r²SCAN run on gallium(III) phosphide, interstitial fluorine, in the lowest form on its migration path (remark: not checked against measurements) finished: relaxation volume (charge state -1, electron reservoir at the VBM) = 6.6 Å3, Ω_rel for q = -1 with E_F at the conduction-band minimum = 9.6 Å3
HSE run on elemental silicon, interstitial sodium, in the lowest form on its migration path (remark: the same calculation in r2SCAN missed its lab check) finished: relaxation volume (charge state +1, electron reservoir at the VBM) = 14.5 Å3, Ω_rel for q = +1 with E_F at the conduction-band minimum = 11.7 Å3